Calculated properties

1. alpha-alumina, complex formed by a zinc dopant on an aluminum site and a hafnium dopant on an aluminum site (Zn(Al)–Hf(Al)), charge state 0: r2SCAN Bader charge of O (mean over 3 atoms 1.6 Å from the defect's centre) -1.53 e, Bader charge of O (mean over 3 atoms 2.7 Å from the defect's centre) -1.58 e, Bader charge of Al (mean over 3 atoms 2.8 Å from the defect's centre) 2.52 e, Bader charge of O (mean over 3 atoms 3.0 Å from the defect's centre) -1.57 e, Bader charge of Al (mean over 2 atoms 3.0 Å from the defect's centre) 2.52 e, Bader charge of O (mean over 2 atoms 4.6 Å from the defect's centre) -1.68 e
2. cubic calcium fluoride, complex formed by a native fluorine interstitial and an yttrium dopant on a calcium site (F(i)–Y(Ca)), charge 0, atom: F with 3 Ca at 2.26 to 2.41 Å, 1 Y at 2.28 Å and 1 F at 2.41 Å, 2.3 Å from the defect: HSE06 ΔSCF on r2SCAN geometries (remark: such values missed their lab check, which had only other elements) core-level F 1s binding-energy shift (relative to the perfect crystal) 0.37 eV
3. a Si vacancy near the interface of SiO2 on the polar faces of 4H-SiC (model 3), 3.2 Å into the 4H-SiC from interface 1, the Si face, (0001), of 4H-SiC against SiO2, at a site bonded to 4 C: HSE06 (remark: one site in one model; the defect moves or rebonds away from this site; this method missed its lab check) vertical level above valence band of 4H-SiC (charge +2 to +1) 1.52 eV, relaxation energy after the vertical transition (charge +2 to +1) 0.40 eV, vertical level above valence band of 4H-SiC (charge +1 to +2) 0.69 eV, relaxation energy after the vertical transition (charge +1 to +2) 0.44 eV, mass-weighted displacement ΔQ between the charge states (+2/+1) 1.2 amu^½ Å
4. Ga2O3 (amorphous), O atom (bonded to 3 Ga at 1.89 to 1.90 Å), defect-free quenched configuration #7: r2SCAN (remark: such values missed their lab check; a learned potential made the glass) quadrupole coupling C_Q of ¹⁷O 5.74 MHz, field-gradient asymmetry η 0.32
5. Cl substituting for Al at the Σ3 (112)[1-10] symmetric tilt grain boundary in CsCl-type RhAl, substituting on the most open Al site, one solute atom per 0.87 nm²: r2SCAN (remark: not checked against measurements) segregation energy from a substitutional site in bulk RhAl (negative if bound) -0.61 eV
6. 4H-silicon carbide, complex formed by a fluorine interstitial defect and a silicon-site vacancy (F(i)–V(Si)), 4H host, defect of charge -3 at the Si site having 4 C atoms between 1.88 and 1.89 Å away: r2SCAN Bader charge of C (one atom 1.4 Å from the defect's centre) -1.49 e, Bader charge of C (mean over 2 atoms 2.5 Å from the defect's centre) -2.62 e, Bader charge of C (one atom 2.6 Å from the defect's centre) -2.62 e, Bader charge of Si (mean over 2 atoms 2.6 Å from the defect's centre) 2.74 e, Bader charge of Si (one atom 2.7 Å from the defect's centre) 2.72 e, Bader charge of C (one atom 3.1 Å from the defect's centre) -2.71 e
7. m-zirconia, complex formed by a tantalum dopant on a zirconium site and a calcium dopant on a zirconium site (Ta(Zr)–Ca(Zr)), charge 0, spin 1/2, about C1 symmetry, nucleus: O with 3 Zr at 2.04 to 2.18 Å, 2.8 Å from the atom with the most spin: DD-PBE0 on HSE06 geometries (remark: this charge is never the stable one) isotropic ¹⁷O hyperfine coupling a -6.66 MHz, axial ¹⁷O hyperfine coupling b (A∥ = a + 2b) -7.93 MHz, quadrupole coupling eQVzz/h of ¹⁷O -1.08 MHz, net spin on the atom (in its Voronoi cell) 0.045 electrons
8. amorphous In-Ga-Zn oxide (In:Ga:Zn = 1:3:6), Zn atom (bonded to 4 O; 3.72 Å from the defect) at an O vacancy (charge 0; the missing O was bonded to 1 Ga and 3 Zn; nearest metals Ga at 1.6 Å, Zn at 1.7 Å, Zn at 1.8 Å, Zn at 2.7 Å and Zn at 3.0 Å): r2SCAN (remark: not checked against measurements; a learned potential made the glass; with the core hole its sign may differ) initial-state Zn 1s binding-energy shift (relative to its element's mean in the defect-free film) -0.38 eV, initial-state Zn 1s binding-energy shift (relative to the same atom without the defect) 0.01 eV